{"compound": "GaAlS3", "space_group": "Cc", "system": "+1% uniaxial strain along [001]", "method": "r2SCAN meta-GGA", "lowest optical-branch frequency at the BZ center (negative for an imaginary mode) [cm-1]": 83.33, "mean electronic dielectric constant ε_∞": 4.941, "directionally averaged long-wavelength refractive index": 2.223}
{"compound": "NiMg2Si", "space_group": "P63/mmc", "method": "DFT (PBEsol)", "lowest optical-branch frequency at the BZ center (negative for an imaginary mode) [cm-1]": 117.1}
{"compound": "PtNiAl2", "space_group": "Fm-3m", "method": "GAM", "lowest optical-branch frequency at the BZ center (negative for an imaginary mode) [cm-1]": 146.8}
{"compound": "Y2AsO2", "space_group": "I4/mmm", "method": "HSE06 hybrid DFT", "lowest optical-branch frequency at the BZ center (negative for an imaginary mode) [cm-1]": 65.86}
{"compound": "Ir3CaB", "space_group": "Pm-3m", "method": "optPBE-vdW", "lowest optical-branch frequency at the BZ center (negative for an imaginary mode) [cm-1]": 60.97}
{"compound": "CrMn2Ni", "space_group": "P4/mmm", "method": "MEAM (force field)", "lowest optical-branch frequency at the BZ center (negative for an imaginary mode) [cm-1]": 167.0}
{"compound": "Al2PSb", "space_group": "Pmc21", "method": "DFT (PBEsol)", "lowest optical-branch frequency at the BZ center (negative for an imaginary mode) [cm-1]": 50.23}
{"compound": "wurtzite CdTe", "space_group": "P63mc", "system": "uniaxial [0001] strain of +1%", "method": "bond-order (force field)", "lowest optical-branch frequency at the BZ center (negative for an imaginary mode) [cm-1]": 46.47}
{"compound": "ScRbO2", "space_group": "P63/mmc", "system": "uniaxial [1-100] strain of +1%", "method": "PET-OMAD-S (machine-learned potential)", "lowest optical-branch frequency at the BZ center (negative for an imaginary mode) [cm-1]": 66.92}
{"compound": "Ge2SSeTe2", "space_group": "C2", "method": "DFT (PBEsol)", "lowest optical-branch frequency at the BZ center (negative for an imaginary mode) [cm-1]": 45.17, "average κ_L at 300 K [W/m·K]": 1.056, "average κ_L at 300 K (isotopically pure) [W/m·K]": 1.067}
{"compound": "W2B", "space_group": "I4/mcm", "method": "PET-OMAD-S (machine-learned potential)", "lowest optical-branch frequency at the BZ center (negative for an imaginary mode) [cm-1]": 31.28}
{"compound": "EuLaPo2", "space_group": "P4/mmm", "system": "strained +0.75% in shear between [001] and [100]", "method": "r2SCAN meta-GGA", "lowest optical-branch frequency at the BZ center (negative for an imaginary mode) [cm-1]": 38.88}
{"compound": "ZrHfZn4", "space_group": "F-43m", "system": "on the lattice of ZrTiZn4", "method": "r2SCAN meta-GGA", "lowest optical-branch frequency at the BZ center (negative for an imaginary mode) [cm-1]": 113.5}
{"compound": "WOCl4", "space_group": "I4", "method": "vdW-DF2", "lowest optical-branch frequency at the BZ center (negative for an imaginary mode) [cm-1]": 73.15}
{"compound": "RhZrHf2", "space_group": "P4/mmm", "system": "uniaxial [110] strain of -0.8%", "method": "PET-MAD-S 1.6 (machine-learned potential)", "lowest optical-branch frequency at the BZ center (negative for an imaginary mode) [cm-1]": 83.40}
{"compound": "Ga5NAs4", "space_group": "I-4", "method": "HISS", "lowest optical-branch frequency at the BZ center (negative for an imaginary mode) [cm-1]": 105.1}
{"compound": "Al3P2As", "space_group": "Imm2", "method": "r2SCAN meta-GGA", "lowest optical-branch frequency at the BZ center (negative for an imaginary mode) [cm-1]": 119.8, "average κ_L at 300 K [W/m·K]": 51.72, "average κ_L at 300 K (isotopically pure) [W/m·K]": 51.72}
{"compound": "GaMn", "space_group": "P213", "system": "at p = 5 GPa", "method": "MACE-MPA-0 (machine-learned potential)", "lowest optical-branch frequency at the BZ center (negative for an imaginary mode) [cm-1]": 72.53}
{"compound": "ZnNiAs", "space_group": "F-43m", "method": "MACE-MPA-0 (machine-learned potential)", "lowest optical-branch frequency at the BZ center (negative for an imaginary mode) [cm-1]": 152.5}
{"compound": "SnGeSe4", "space_group": "C2/m", "method": "r2SCAN+D3(BJ)", "lowest optical-branch frequency at the BZ center (negative for an imaginary mode) [cm-1]": 70.04}
{"compound": "Al2In3N2P3", "space_group": "R3m", "system": "uniaxial [1-100] strain of +2.4%", "method": "r2SCAN meta-GGA", "lowest optical-branch frequency at the BZ center (negative for an imaginary mode) [cm-1]": 42.79}
{"compound": "beta-KrF2", "system": "at p = 1.5 GPa", "method": "rVV10", "lowest optical-branch frequency at the BZ center (negative for an imaginary mode) [cm-1]": 42.50}
{"compound": "KLaZr2O6", "space_group": "P4/mmm", "method": "DFT (PBEsol)", "lowest optical-branch frequency at the BZ center (negative for an imaginary mode) [cm-1]": -77.63}
{"compound": "CdSiN2", "space_group": "I-42d", "system": "ε_biax = +1.2% in the (001) plane", "method": "DFT-LDA", "lowest optical-branch frequency at the BZ center (negative for an imaginary mode) [cm-1]": 124.8, "mean electronic dielectric constant ε_∞": 5.760, "directionally averaged long-wavelength refractive index": 2.400, "Δn (n_e − n_o)": -0.075}